Computed values

- trigonal Pb₃SSeTe (112̄0) surface (#156), slab thickness = 6.4 Å: GGA-PBEsol (remark: doubtful: it includes the strain energy of another functional's geometry) surface energy per unit area 0.5 J/m^2
- cobalt blue (CoAl₂O₄), neutral Al antisite on the Co site (Al(Co)), 28 atoms/cell: DFT-LDA mean radial displacement of the defect's first coordination shell (positive outward) -0.114 Å, largest host-atom relaxation distance 0.118 Å
- monoclinic TiGeO₄ (001) surface (#14), slab thickness = 9.8 Å: rigid-ion Morse (force field) surface energy per unit area 1.9 J/m^2
- WC-type tantalum carbide (112̄0) surface, slab thickness = 10.6 Å: GGA-PBE (remark: doubtful: it includes the strain energy of another functional's geometry) surface energy per unit area 2.6 J/m^2; vs experimental value: TaC (phase not stated): mean surface energy = 1.29 J/m² (1373 K)
- cubic RuRhAgAl (110) surface (#216), slab thickness = 4.4 Å: r2SCAN meta-GGA workfunction 4.7 eV
- CoP, (001) film, about 11 Å thick, with B for the outermost P: GGA-PBE near-Fermi-level density of states (DOS, window half-width ≈ 0.2 eV) 0.524 states/eV per atom
- trigonal HfZr₂CN₂ (#156): MACE-MPA-0 (machine-learned potential) elastic stiffness c44 177.3 GPa, VRH Poisson's ratio 0.241
- CdCl2 (R-3m): PBE+D3(BJ) lattice parameter a 3.856 Å, lattice parameter c 17.57 Å, ρ_calc 4.034 g/cm3, mean nearest-neighbour distance 2.652 Å, mean interlayer distance 5.858 Å; vs experimental value: a = 3.85, c = 17.46 Å (CdCl2 type), density = 4.05 g/cm³ (298 K)
- Rh₂S₃ (rhodium(III) sulfide), (0001)-oriented film, thickness ≈ 8 Å, In substituted for the outermost Rh: WC EA 4.4 eV
- monoclinic SnPtS₄ (#10), 2D slab, 3 ML: PBE+D3(BJ) valence band maximum below the vacuum level 6.0 eV
- hexagonal HfSi (hafnium monosilicide) (#194), (101̄0) slab, slab thickness = 6.5 Å: WC workfunction 4.5 eV
- rhombohedral Bi₂SSe₂ (#166), 2D slab, 3 ML: r2SCAN+rVV10 EA 5.1 eV
- Ti2HfCN2 (Immm), (010) surface, 4.4 Å film: GGA-PBE workfunction 2.7 eV
- Hf2TiC3 (P-3m1): LAK near-Fermi-level density of states (DOS, window half-width ≈ 0.4 eV) 0.118 states/eV per atom
- beta-nickel diarsenide (010) surface, slab thickness = 8.6 Å: GGA-PBEsol mean nearest-neighbour distance 2.301 Å, distance between the top and bottom atomic planes of the slab 7.246 Å, minimum nearest-neighbour distance 2.265 Å
- monoclinic Pt₃PdGe₂Si₂ (#6), Ga-on-Ge substitution (Ga(Ge)) (site 2 of 2), Ga doping level: 12.5%: GGA-PBEsol near-Fermi-level density of states (DOS, window half-width ≈ 0.4 eV) 0.251 states/eV per atom